| compound | symmetry | system | method | remark | ΔE_sub [eV] |
|---|---|---|---|---|---|
| Au | Fm-3m | substitutional hafnium (Hf(Au)), on 1 of 27 sublattice sites | LDA | doubtful: it includes the strain energy of another functional's geometry | -1.7 |
| Mg3 Pt1 Si2 Y3 | P31m | arsenic replacing silicon (As(Si)), on 1 of 12 sublattice sites | HSE06 | - | -1.4 |
| rhombohedral Ba2BiTaO6 | - | cobalt replacing bismuth (Co(Bi)), on 1 of 4 sublattice sites | GGA-PBEsol | doubtful | 1.9 |
| 2H-YCuO2 | P63/mmc | ruthenium replacing yttrium (Ru(Y)), on 1 of 8 sublattice sites | r²SCAN | - | 8.4 |
| Ge1 O3 Zn1 | Pnma | gallium replacing germanium (Ga(Ge)), on 1 of 8 sublattice sites | r²SCAN+D3(BJ)-ATM | - | 1.3 |
| Ca3 Ga3 Pt1 Sn2 | P31m | indium replacing tin (In(Sn)), on 1 of 6 sublattice sites | r²SCAN | - | 0.5 |
| PdPt2Sb2 | R-3m | In substituting for Sb, 1 in 14 | r²SCAN | - | 0.1 |
| Al1 Co2 Si2 | P-3m1 | tin replacing aluminum (Sn(Al)), on 1 of 9 sublattice sites | r²SCAN | - | 2.3 |
| Cu1 Ga1 N2 Ti4 | P-6m2 | cobalt replacing copper (Co(Cu)), on 1 of 4 sublattice sites | optB86b-vdW | doubtful: it includes the strain energy of another functional's geometry | 0.0 |
| BaIrGe | P4/nmm | Si substituting for Ge, 1 in 16 | GGA-PBEsol | - | -0.5 |
| ordered Hg0.25Zn0.75S | Pm | selenium replacing sulfur (Se(S)) (site 3 of 4), on 1 of 16 sublattice sites | r²SCAN+D4 | - | 0.3 |
| Mo1 Se1 Te3 Zr1 | P3m1 | antimony replacing tellurium (Sb(Te)) (site 3 of 3), on 1 of 12 sublattice sites | r²SCAN+rVV10 | - | 1.4 |
| RbMg4Sb3 | R-3m | In substituting for Mg (4-fold site), 1 in 16 | GGA-PBEsol | - | 1.1 |
| In1 La2 N1 Sr1 | P2/m | gallium replacing indium (Ga(In)), on 1 of 6 sublattice sites | PET-OMAD-S (machine-learned potential) | - | 0.4 |
| CuPt-ordered InP0.5As0.5 | R3m | gallium replacing indium (Ga(In)) (next to 3 As and 1 P), on 1 of 14 sublattice sites | PBEsol+D3 | doubtful: it includes the strain energy of another functional's geometry | -0.3 |
| Cr5 Mg1 Se8 | I-4m2 | sulfur replacing selenium (S(Se)) (next to 4 Cr), on 1 of 16 sublattice sites | LDA | doubtful: it includes the strain energy of another functional's geometry | -0.7 |